Simulation summary

rev-vdW-DF2//r2SCAN+rVV10 run on clean Ge(001)-2×1, strained by −1.5% in its plane, reaction BH3(g) → BH2* + H* (dissociative adsorption) at the two atoms of one dimer (bare Ge and bare Ge), 2.48 nm² cell (remark: not checked against measurements) finished: reactant adsorption energy (negative if bound) = -1.17 eV
r2SCAN+rVV10 run on otherwise Cl-covered Si(001)-2×1, reaction PH3(g) → PH2* + H* (dissociative adsorption) at the two atoms of one dimer (bare Si and bare Si), 2.36 nm² cell (remark: not checked against measurements) finished: reactant adsorption energy (negative if bound) = -1.47 eV, energy change on going from the separated reactants to the product = -2.55 eV
rev-vdW-DF2//r2SCAN+rVV10 run on α-cristobalite SiO2(101) with a single-silanol density of 4.9 × 10^14 cm⁻², etch step (*CH2)(*O)2SiF + HF(g) → (*O)2SiF2 + *CH3 (HF breaking the Si-C back bond; CH2 in place of one of the site's O neighbours), in-plane supercell area: 1.63 nm2 (remark: not checked against measurements) finished: reactant adsorption energy before reaction (negative means binding) = -0.66 eV, energy change from the separated reactants to the product = -0.35 eV
ωB97M-V//r2SCAN+rVV10 run on otherwise H-covered Si0.5Ge0.5(001)-2×1, strained to the lattice of Si (−2.0%), reaction Ge2H6(g) → GeH3* + GeH3* (dissociative adsorption) at the two atoms of one dimer (bare Si and bare Si), 2.36 nm² cell (remark: not checked against measurements; one random arrangement of the alloy) finished: reactant adsorption energy (negative if bound) = -0.61 eV, energy change on going from the separated reactants to the product = -2.76 eV